According to DFT (r2SCAN), a substitutional Pd atom in diamond-cubic germanium has a net atomic charge of Pd from Bader analysis, defect charge state 0 of -0.49 e, a net atomic charge of Pd from Bader analysis, defect charge state -1 of -0.55 e and a net atomic charge of Pd from Bader analysis, defect charge state -2 of -0.62 e. At the DFT (r2SCAN) level, the Pd interstitial in zincite (zinc(II) oxide) (remark: this charge state isn't settled) shows a net atomic charge of Pd from Bader analysis, defect charge state +2 of 0.80 e. According to r²SCAN+rVV10, interstitial Pd in alpha-SnO in P4/nmm has a net atomic charge of Pd from Bader analysis, defect charge state 0 of -0.64 e. At the DFT (r2SCAN) level, the Pd interstitial in 4H-carborundum shows a net atomic charge of Pd from Bader analysis, defect charge state +2 of -0.54 e, a net atomic charge of Pd from Bader analysis, defect charge state +1 of -0.57 e and a net atomic charge of Pd from Bader analysis, defect charge state 0 of -0.70 e. At the DFT (r2SCAN) level, Pd replacing Al in zinc-blende aluminium arsenide in F4̄3m (remark: this charge state isn't settled) shows a net atomic charge of Pd from Bader analysis, defect charge state +1 of -0.05 e, a net atomic charge of Pd from Bader analysis, defect charge state 0 of -0.07 e and a net atomic charge of Pd from Bader analysis, defect charge state -1 of -0.08 e.